| Formula | System | Functional | Remark | Result |
|---|---|---|---|---|
| a-Si3N4 surface at coverages of 4.3 nm⁻² for NH2 and 4.3 nm⁻² for NH | etch step (*N)2SiF2 + H2O(g) → (*N)SiF2(OH) + *NH (H2O breaking the Si-N back bond; once the site has reacted with 1 HF; the site also has a dative bond to *NH), at the Si that starts bonded to F at 1.64, F at 1.68, N at 1.86, N at 1.96 and N at 1.97 Å, whose 1.96 Å bond breaks, 1.16 nm² cell | HSE06-D3(BJ)//r2SCAN+rVV10 | not checked against measurements; one patch of a glass that a learned potential made; one site of one small amorphous model; other bonds change too; the surface is metastable, as it has a lower form | relative energy of the product at the best site found (separated reactants as zero) -3.91 eV |
| loss of one H atom from adsorbed SiH2N(CH3)2 to the Co/Si-terminated CoSi(100) surface, leaving SiHN(CH3)2* and H* | - | RPBE//rev-vdW-DF2 | not checked against measurements | ΔE_rxn (species adsorbed separately) 0.28 eV |
| reaction RuCp2* → Ru(Cp)* + (Cp)* on Ru(10-15) | - | r2SCAN+rVV10//rev-vdW-DF2 | this method puts whole depositions too far uphill | ΔE_rxn (species adsorbed separately) -1.91 eV |
| reaction Al(CH3CH(CH2)CH3)(hfac)* → Al(hfac)* + CH3CH(CH2)CH3* on Al-terminated θ-CuAl2(001) | hfac: hexafluoroacetylacetonate | RPBE//rev-vdW-DF2 | this method puts whole depositions too far uphill | ΔE_rxn (species adsorbed separately) 0.95 eV |
| reaction Ti(N(CH3)2)2(CH3)Cl* + H* → Ti(N(CH3)2)2Cl* + CH4* on Al-terminated Al3Ti(110) | - | rev-vdW-DF2 | this method puts whole depositions too far uphill | ΔE_rxn (species adsorbed separately) -0.57 eV |
| reaction of adsorbed Mo(CH2CHCH2) with adsorbed O to give adsorbed Mo and adsorbed CH2CH(CH2)O on the (321) surface of molybdenum | - | r2SCAN+rVV10//rev-vdW-DF2 | this method puts whole depositions too far uphill | ΔE_rxn (species adsorbed separately) 1.72 eV |
| La2O3(0001) (hexagonal, hydroxylated, 10.0 OH/nm²) | reaction OH* + BuSH → SBu* + H2O (BuSH = butanethiol), 1.20 nm² cell | r2SCAN+rVV10 | not checked against measurements; the slab has a lower form; the surface has many forms, and lower ones may exist | reaction energy from the separated reactants to the adsorbed products -1.11 eV; ΔE_rxn (separated reactants → separated products) -0.30 eV; desorption energy of the gaseous by-product 0.81 eV |
| elementary step CH2OH* → CH2* + OH* on NiAl(110) with mixed Al/Ni termination | - | rev-vdW-DF2 | not checked against measurements | ΔE_rxn (species adsorbed separately) -0.55 eV |
| cyclo[C(CH2CH3)(SiCl2)CHCHCHCH]* decomposition to adsorbed ethylcyclopentadienyl and SiCl2* over Si-terminated CoSi2(111) | - | rev-vdW-DF2 | not checked against measurements | ΔE_rxn (species adsorbed separately) -0.21 eV |
| the reaction MoHCp2* → MoCp2* + H* on Si-terminated Mo3Si(110) | - | r2SCAN+rVV10//rev-vdW-DF2 | this method puts whole depositions too far uphill | ΔE_rxn (species adsorbed separately) 0.08 eV |
| amorphous MoO3 with an OH density of 4.1 nm⁻², as a model of native Mo oxide | reaction O-H* + MoO2(acac)2 → O-MoO(OH)(acac)2* (MoO2(acac)2 = bis(acetylacetonato)dioxomolybdenum), 1.46 nm² cell | HSE06-D3(BJ)//r2SCAN+rVV10 | not checked against measurements; one patch of a glass that a learned potential made | reaction energy from the separated reactants to the adsorbed products -0.63 eV |
| formation of Al(N(CH3)2)* and Me-amd* from the adsorbed Al(N(CH3)2)(Me-amd) complex on aluminum/iridium-terminated IrAl(110) | Me-amd: N,N'-dimethylacetamidinate | rev-vdW-DF2 | this method puts whole depositions too far uphill | ΔE_rxn (species adsorbed separately) 0.43 eV |
| amorphous SiO2 with 4.1 OH per 100 Å² of surface | reaction O-H* + MoCl5 → O-MoCl4* + HCl at a full inhibitor layer of butanoic acid (bound by nPrCOOH + OH* → C4H7O2* + H2O; 3.4 per nm²), 1.45 nm² cell | HSE06-D3(BJ)//r2SCAN+rVV10 | not checked against measurements; one patch of a glass that a learned potential made; the separated products may be too high; the slab has a lower form | ΔE_rxn (separated reactants → separated products) 1.29 eV |
| the reaction cyclo[CH(SiCl)CHCHCHCH]* → (Cp)* + SiCl* on Si-terminated tetragonal MoSi2(112) | - | optB88-vdW//rev-vdW-DF2 | not checked against measurements; the surface itself rearranges | ΔE_rxn (species adsorbed separately) 0.46 eV |
| C2H2* dissociation to 2 CH* on Rh(211) | - | r2SCAN+rVV10//rev-vdW-DF2 | not checked against measurements; the slab's lower magnetic state isn't used | ΔE_rxn (species adsorbed separately) -0.42 eV |
| Cu2O(100) with bridging OH at an areal density of 5.6/nm², standing in for copper's native oxide | reaction aniline → NHPh* + H* (by N-H scission), 1.43 nm² cell | r2SCAN+rVV10 | not checked against measurements | reaction energy from the separated reactants to the adsorbed products -0.92 eV |
| reaction chd* → cyclo[CH2CHCHCHCHCH]* + H* on Al-terminated γ-TiAl(110) | chd: 1,3-cyclohexadiene | RPBE//rev-vdW-DF2 | not checked against measurements | ΔE_rxn (species adsorbed separately) -0.10 eV |
| Ir(acac)(CO)* → Ir(CO)* + acac* on Ir(111) | acac: acetylacetonate | rev-vdW-DF2 | this method puts whole depositions too far uphill | ΔE_rxn (species adsorbed separately) 0.37 eV |
| hydrogenated amorphous silicon carbon nitride (SiCN:H) with 39 at.% H (model composition Si36N22C28H54) | reaction Si-C + NH3 → Si-NH2 + H-C of one molecule with one Si-C bond, mean over 3 typical bonds | r2SCAN+rVV10 | this method missed its lab check on reaction energies; the glass is a bond-switching model | ΔE_r with respect to the isolated gas molecule and the empty glass host (exothermic if < 0) 1.49 eV |
| aminated (001) surface of monoclinic HfO2, with 3.8 bridging NH2 and 3.8 bridging OH per nm² | etch step *Hf + *OH + HF(g) + H2O(g) → *Hf-F + H2O(g) + H2O(g) (HF turning OH into H2O, with H2O as the proton's relay), 1.06 nm² cell | HSE06-D3(BJ)//r2SCAN+rVV10 | not checked against measurements; other bonds change too; the surface is metastable, as it has a lower form | ΔE_rxn (separated reactants → separated products) -0.25 eV; ΔE from separated reactants to adsorbed products, prior to desorption -1.81 eV; combined desorption energy of the two gas-phase products 1.55 eV |
| loss of one O atom from adsorbed CH3N(CH3)CHCH(CH3)O to the Ni/Si-terminated NiSi(111) surface, leaving CH3CHCHN(CH3)CH3* and O* | - | RPBE//rev-vdW-DF2 | not checked against measurements | ΔE_rxn (species adsorbed separately) -0.94 eV |
| SiH3I_ads → SiH3_ads + I_ads on silicon-terminated NbSi2(10-12) | - | RPBE//rev-vdW-DF2 | not checked against measurements | ΔE_rxn (species adsorbed separately) -1.21 eV |
| Si-transfer step from adsorbed SiCH3 to the W(110) surface, SiCH3* → CH3* + Si* | - | RPBE//rev-vdW-DF2 | not checked against measurements | ΔE_rxn (species adsorbed separately) 0.36 eV |
| a-SiC:H with 42 at.% H (modeled as Si40C44H60) | reaction Si-Si + HF → Si-F + H-Si of one molecule with one Si-Si bond, at one 2.47 Å bond picked for a low transition state, with the attacked Si bonded to 3 C and 1 Si, and the leaving Si to 3 C and 1 Si at angles of 101°, 110° and 119° to the bond | PBE0-D3(BJ) on r2SCAN+rVV10 geometries | the same calculation in r2SCAN+rVV10 missed its lab check on reaction energies; the glass is a bond-switching model | ΔE_r with respect to the isolated gas molecule and the empty glass host (exothermic if < 0) -0.99 eV |